Calculated properties

According to LDA, a neutral vacant potassium site (Va_K) in perovskite potassium magnesium fluoride [Pm-3m, no. 221] (40-site supercell) has a computed largest gap near EF of 7.154 eV and a computed energy of the lowest unoccupied state relative to the highest occupied state of 0.000 eV.
At the HSE06@PBE level, Ba3W2O9 [R-3c, no. 167] shows a computed largest gap near EF of 5.267 eV and a computed energy of the lowest unoccupied state relative to the highest occupied state of 5.267 eV.
At the r2SCAN level, oxygen substituting for nitrogen (O_N) in zinc-blende aluminum nitride (on 1 of 27 sublattice sites) shows a computed largest gap near EF of 3.884 eV and a computed energy of the lowest unoccupied state relative to the highest occupied state of 0.000 eV. In the lab, undoped AlN (zinc blende, F-43m) shows a band gap of 5.34 eV (indirect).
According to LAK, F substituting for O in NaO4I [C2/c] (1 in 16) has a computed largest gap near EF of 1.729 eV and a computed energy of the lowest unoccupied state relative to the highest occupied state of 0.928 eV.
At the mBJ level, SnGeSi4 [P2_1, no. 4] shows a computed largest gap near EF of 1.048 eV and a computed energy of the lowest unoccupied state relative to the highest occupied state of 1.048 eV.
At the r2SCAN level, sulfur substituting for nitrogen (S_N) (site 4 of 8) in SnGeSi4N8 [Pm, no. 6] (6.25% S-doped) shows a computed largest gap near EF of 2.677 eV and a computed energy of the lowest unoccupied state relative to the highest occupied state of 0.000 eV.
At the r2SCAN level, aluminum substituting for magnesium (Al_Mg) (site 2 of 2) in CdMg3O4 [P-4m2, no. 115] (on 1 of 12 sublattice sites) shows a computed largest gap near EF of 2.054 eV and a computed energy of the lowest unoccupied state relative to the highest occupied state of 0.000 eV.
According to PBE, a neutral interstitial copper atom (Cu_i) in MgHgZn2S4 [P3m1, no. 156] (32-site supercell) has a computed largest gap near EF of 0.400 eV and a computed energy of the lowest unoccupied state relative to the highest occupied state of 0.000 eV.
At the mBJ level, N substituting for O (site 2 of 4) in HfZrO4 [P21] (12.5% N) (remark: doubtful) shows a computed largest gap near EF of 3.030 eV.
According to PBE0, iodine substituting for tellurium (I_Te) in Mg3ZnTe4 [P-43m, no. 215] (on 1 of 16 sublattice sites) (remark: doubtful: the k-mesh, or the interpolation on it, may be too coarse) has a computed largest gap near EF of 2.337 eV.
According to r2SCAN+D3(BJ), phosphorus substituting for tin (P_Sn) in Sn3SiC4 [P-43m, no. 215] (on 1 of 12 sublattice sites) (remark: doubtful: the moment doesn't fit the electron count, so bands are partly filled on this k-mesh) has a computed largest gap near EF of 1.696 eV and a computed energy of the lowest unoccupied state relative to the highest occupied state of 0.000 eV.
According to HSE06@PBE, Lu substituting for Y in YNbO4 [P2/c] (1 in 4) has a computed largest gap near EF of 5.451 eV and a computed energy of the lowest unoccupied state relative to the highest occupied state of 5.451 eV. When undoped YNbO4 (C2/c) is measured, the band gap is 4.1 eV.
At the r2SCAN level, MoSeTe [P-6m2, no. 187] (at a (0001) biaxial strain of -0.75%) shows a computed largest gap near EF of 0.623 eV and a computed energy of the lowest unoccupied state relative to the highest occupied state of 0.623 eV.
According to RPBE+D3, Te substituting for I (site 1 of 3) in Cs2Mg2Br3I3 [Pm] (16.7% Te) has a computed largest gap near EF of 2.875 eV and a computed energy of the lowest unoccupied state relative to the highest occupied state of 0.000 eV.
At the revPBE level, chalcostibite CuSbS2 [Pnma] shows a computed largest gap near EF of 0.776 eV and a computed energy of the lowest unoccupied state relative to the highest occupied state of 0.776 eV. In the lab, it shows a band gap of 1.5 eV.
According to PBEsol, a neutral H interstitial in WO3 [Pm-3m] (32-atom cell) has a computed largest gap near EF of 0.247 eV and a computed energy of the lowest unoccupied state relative to the highest occupied state of 0.000 eV. Experiment gives WO3 (P21/c) a band gap of 2.8 eV (n-type).